First-principles data

When the zinc–vacancy complex (Zn(Ga)–V(Ga)) in wurtzite GaN (μ_tot(q = 0) = 2 μB, μ_tot(q = -1) = 3 μB, q = 0 in a metastable atomic configuration) is calculated with HISS (remark: the same atoms are lower as another defect; may be a broken-symmetry spin state; the spin is unsure; such values missed their lab check), the E_rel (q = 0, from the q = -1 geometry) is 0.71 eV, the Huang-Rhys parameter for charge state 0, from the relaxed geometry of charge state -1 is 18, the effective phonon energy ħΩ in charge state 0, along the 0/-1 configuration coordinate is 36 meV, the E_rel (q = -1, from the q = 0 geometry) is 0.65 eV, the Huang-Rhys parameter for charge state -1, from the relaxed geometry of charge state 0 is 16 and the effective phonon energy ħΩ in charge state -1, along the 0/-1 configuration coordinate is 36 meV.
When the O atom (of those within 4 Å) whose 1s level changes most at an O vacancy (charge 0) in amorphous gallium zinc oxide with an atomic Ga:Zn ratio of 1:1 is calculated with r²SCAN with half a core hole (remark: such values missed their lab check; a learned potential made the glass; some sites include a lasting rearrangement of the glass), the avg. O K-edge XAS ΔE_onset (32 sites, ref. same atom without defect) is -0.39 eV, the defect-induced shift of the O K-edge XAS onset for the same atom (lowest of 32 sites) is -0.98 eV, the defect-induced shift of the O K-edge XAS onset for the same atom (highest of 32 sites) is 0.96 eV, the 1σ scatter of the energy shift of the O K-edge XAS onset over 32 sites is 0.42 eV, the site-averaged O K-edge onset shift ΔE_onset for O bonded to 2 Ga and 1 Zn (10 sites, relative to the same atom in the defect-free cell) is -0.59 eV and the site-averaged O K-edge onset shift ΔE_onset for O bonded to 2 Ga and 2 Zn (6 sites, relative to the same atom in the defect-free cell) is -0.21 eV.